1. BaSi₃ (P6₃/mmc): r2SCAN+rVV10 transport spin polarisation Pt (negative for minority spin) 0.0 %, rms Fermi velocity 9.08 10⁵ m/s, minimum plasma frequency over all directions 2.80 eV, electron mean free path–resistivity product λρ_0 14.6 10⁻¹⁶ Ω m², ρλ along the best axis 6.5 10⁻¹⁶ Ω m², resistivity–mean free path product along the least favorable axis 38.5 10⁻¹⁶ Ω m²
2. Mn3GaC (Pm-3m): r2SCAN meta-GGA transport spin polarisation Pt (negative for minority spin) 0.0 %, minimum plasma frequency over all directions 2.30 eV, maximum directional plasma frequency ωp,max 2.30 eV, electron mean free path–resistivity product λρ_0 23.5 10⁻¹⁶ Ω m², ρλ along the best axis 23.5 10⁻¹⁶ Ω m², resistivity–mean free path product along the least favorable axis 23.5 10⁻¹⁶ Ω m²
3. LaW₂O₆ (P4/mmm): r2SCAN meta-GGA transport spin polarisation Pt (negative for minority spin) 0.0 %, minimum plasma frequency over all directions 0.35 eV, maximum directional plasma frequency ωp,max 3.74 eV, electron mean free path–resistivity product λρ_0 33.4 10⁻¹⁶ Ω m², ρλ along the best axis 22.4 10⁻¹⁶ Ω m², rms Fermi velocity 6.34 10⁵ m/s
4. Sr₃Cu₄P₄F₂ (I4/mmm): r2SCAN meta-GGA transport spin polarisation Pt (negative for minority spin) 0.0 %, minimum plasma frequency over all directions 0.25 eV, maximum directional plasma frequency ωp,max 3.36 eV, electron mean free path–resistivity product λρ_0 28.5 10⁻¹⁶ Ω m², ρλ along the best axis 19.1 10⁻¹⁶ Ω m², rms Fermi velocity 3.83 10⁵ m/s
5. CaTl₃F (P4/nmm): r2SCAN+rVV10 transport spin polarisation Pt (negative for minority spin) 0.0 %, rms Fermi velocity 7.21 10⁵ m/s, minimum plasma frequency over all directions 0.83 eV, electron mean free path–resistivity product λρ_0 19.8 10⁻¹⁶ Ω m², ρλ along the best axis 13.5 10⁻¹⁶ Ω m², resistivity–mean free path product along the least favorable axis 288.8 10⁻¹⁶ Ω m²
6. CsAu2Cd2 (I4/mmm): r2SCAN+rVV10 transport spin polarisation Pt (negative for minority spin) 0.0 %, rms Fermi velocity 8.45 10⁵ m/s, minimum plasma frequency over all directions 4.58 eV, electron mean free path–resistivity product λρ_0 19.7 10⁻¹⁶ Ω m², ρλ along the best axis 19.2 10⁻¹⁶ Ω m², resistivity–mean free path product along the least favorable axis 20.8 10⁻¹⁶ Ω m²
7. NbWO2Cl4 (C2/m): r2SCAN+rVV10 transport spin polarisation Pt (negative for minority spin) 0.0 %, rms Fermi velocity 4.28 10⁵ m/s, minimum plasma frequency over all directions 0.23 eV, electron mean free path–resistivity product λρ_0 41.1 10⁻¹⁶ Ω m², ρλ along the best axis 14.1 10⁻¹⁶ Ω m², ħω_p (max) 4.38 eV
8. Cs₂Au₂Cl₅ (I4̄2m): r2SCAN meta-GGA transport spin polarisation Pt (negative for minority spin) 0.0 %, minimum plasma frequency over all directions 0.05 eV, largest r2SCAN plasma frequency ωp over all directions 4.14 eV, electron mean free path–resistivity product λρ_0 64.3 10⁻¹⁶ Ω m², ρλ along the best axis 21.4 10⁻¹⁶ Ω m², rms Fermi velocity 7.49 10⁵ m/s
9. AuZrTe5 (Cmcm): r2SCAN+rVV10 transport spin polarisation Pt (negative for minority spin) 0.0 %, rms Fermi velocity 6.76 10⁵ m/s, minimum plasma frequency over all directions 0.37 eV, electron mean free path–resistivity product λρ_0 41.5 10⁻¹⁶ Ω m², ρλ along the best axis 18.6 10⁻¹⁶ Ω m², ħω_p (max) 4.51 eV
10. TaWTe (P4/nmm): r2SCAN+rVV10 transport spin polarisation Pt (negative for minority spin) 0.0 %, rms Fermi velocity 5.08 10⁵ m/s, minimum plasma frequency over all directions 1.38 eV, electron mean free path–resistivity product λρ_0 18.1 10⁻¹⁶ Ω m², ρλ along the best axis 12.8 10⁻¹⁶ Ω m², resistivity–mean free path product along the least favorable axis 103.6 10⁻¹⁶ Ω m²